Al(CH3)Cl2(ads) → AlCl2(ads) + CH3(ads) on Al-terminated ZrAl3-type ZrAl3(110) by rev-vdW-DF2 => Al-C distance in the transition state (breaking bond) 2.47 Å, magnitude of the transition state's imaginary frequency (rigid slab) 65 cm-1, net Bader charge on the adsorbate in the transition state -1.28 e, zero-point correction to the forward barrier -0.01 eV
the reaction Al(C2H5)3* → Al(C2H5)2* + C2H5* on Al-terminated RuAl(100) precovered with 2.5 Me-amd per nm², 1.61 nm² cell, Me-amd: N,N'-dimethylacetamidinate by rev-vdW-DF2 (remark: the layer rearranges into a higher form than its reference, and a lower one may exist) => Al-C distance in the transition state (breaking bond) 3.76 Å, magnitude of the transition state's imaginary frequency (rigid slab) 54 cm-1, net Bader charge on the adsorbate in the transition state -0.50 e, zero-point correction to the forward barrier -0.03 eV
reaction Al(CH3)2Cl* → Al(CH3)Cl* + CH3* on Al-terminated θ-CuAl2(001) precovered with 3.8 (Cp) per nm², supercell area of 1.83 nm² by rev-vdW-DF2 (remark: the barrier may be far too high, as the path may not begin at the reactant's lowest pose; the layer rearranges into a higher form than its reference, and a lower one may exist; the search may have missed a lower arrangement of the layer) => Al-C distance in the transition state (breaking bond) 2.54 Å, magnitude of the transition state's imaginary frequency (rigid slab) 79 cm-1, net Bader charge on the adsorbate in the transition state -1.15 e, zero-point correction to the forward barrier 0.01 eV
reaction Al(CH3CH(CH2)CH3)2(iPr-amd)* → Al(CH3CH(CH2)CH3)(iPr-amd)* + CH3CH(CH2)CH3* on Al-terminated NiAl(100), iPr-amd: N,N'-diisopropylacetamidinate by rev-vdW-DF2 => Al-C distance in the transition state (breaking bond) 3.45 Å, magnitude of the transition state's imaginary frequency (rigid slab) 22 cm-1, net Bader charge on the adsorbate in the transition state -3.14 e, zero-point correction to the forward barrier -0.06 eV
the reaction Al(iPr-amd)(CH3)2* → Al(iPr-amd)(CH3)* + CH3* on Al/Cu-terminated η2-CuAl(001) (axes b < c < a), iPr-amd: N,N'-diisopropylacetamidinate by rev-vdW-DF2 => Al-C distance in the transition state (breaking bond) 2.52 Å, magnitude of the transition state's imaginary frequency (rigid slab) 40 cm-1, net Bader charge on the adsorbate in the transition state -0.41 e, zero-point correction to the forward barrier 0.02 eV
the reaction Al(CH3CH(CH2)CH3)(CH2CHCH2)* → Al(CH2CHCH2)* + CH3CH(CH2)CH3* on Al-terminated Ni2Al3(10-11) by rev-vdW-DF2 => Al-C distance in the transition state (breaking bond) 2.80 Å, magnitude of the transition state's imaginary frequency (rigid slab) 49 cm-1, zero-point correction to the forward barrier -0.02 eV